Simulation summary

formula	case	theory	remark	result
perovskite cell of 8 SrTiO3 units with 4 of its strontium atoms replaced by barium	one quasi-random cell, (001) film at -3% biaxial strain, space group P42mc, pseudocubic axes a ≤ b	PBEsol	not checked against measurements; for one orientation of the dopants; the cell is polar, so this may be a frozen ferroelectric's response; omits the quantum motion that keeps real SrTiO3 non-polar; includes local shifts around the defects	ionic polarisation using formal charges 37.3 μC/cm2
polar orthorhombic HfO2 (space group 29) with a cation-site Ce fraction of 6.25%	Hf30Ce2O64 SQS (one configuration), (001) film strained biaxially by -1%, collective polarization reversal with role reversal of polar and spacer layers	HSE06 on r2SCAN+rVV10 geometries	not checked against measurements	polarisation switching barrier 67.9 meV per formula unit
gaseous AsH2(OiPr)	name: isopropoxyarsine	CCSD(T)//ωB97X-D3(BJ)	not checked against measurements	vertical ionization energy 10.04 eV
monoclinic hafnium oxide	pair made of an O-site vacancy and a substitutional Nb impurity at the Hf site, at the O site with 3 Hf neighbors (average distance 2.08 Å), spin moment 1 μB in the +2 charge state and 0 μB in the +1 charge state	HISS	a lower electronic state was found; the host also self-traps holes; such barriers missed their lab check, and real ones can be far lower	classical barrier for hole capture at charge state +1 (configuration-coordinate diagram) 2.41 eV; Marcus activation energy for hole capture by the defect in charge state +1 1.88 eV